First-principles data

Formula & Space group & Case & Theory & Result \\
\hline
copper tin oxide (CuSn3O4) & - & 2D slab & PBEsol+D3 & density of states within about 0.2 eV of the Fermi energy 0.262 states/eV per atom; largest local magnetic moment (spin contribution) 0.028 Bohr magnetons \\
MoP2 & C2/m & +1% uniaxial strain along [010] & GGA-PBEsol & density of states within about 0.2 eV of the Fermi energy 0.239 states/eV per atom; strain-induced change in total energy 1.303 meV per atom; uniaxial tensile stress (negative in compression) 2.873 GPa \\
titanium tungsten carbide (TiWC) & P3m1 & (10-10) plane strained biaxially by -1% & TPSS & density of states within about 0.2 eV of the Fermi energy 0.323 states/eV per atom; ⟨vF⟩ 2.270 10⁵ m/s \\
W-Mo-Cu-Ir compound WMoCu5Ir & Amm2 & - & r²SCAN & density of states within about 0.2 eV of the Fermi energy 0.586 states/eV per atom \\
HgZnSSe & P4/mmm & - & PBE+D3(BJ) & density of states within about 0.2 eV of the Fermi energy 0.295 states/eV per atom; ⟨vF⟩ 6.382 10⁵ m/s \\
SnCa6SiN2 & Fm-3m & - & SCAN & density of states within about 0.2 eV of the Fermi energy 0.749 states/eV per atom \\
InBPSb & Pmm2 & - & r²SCAN & density of states within about 0.2 eV of the Fermi energy 0.421 states/eV per atom; ⟨vF⟩ 7.056 10⁵ m/s \\
BaFe2PAs & I4mm & +3.6% uniaxial strain along [110] & GGA-PBEsol & density of states within about 0.2 eV of the Fermi energy 0.536 states/eV per atom; strain-induced change in total energy 11.24 meV per atom; uniaxial tensile stress (negative in compression) 5.601 GPa \\